DFT results

When Ti2IBrCl2 (space group Pmn21) is calculated with HSE06, the calculated smallest direct band-gap energy Eg,dir is 2.71 eV and the calculated E_gap with SO coupling is 2.57 eV.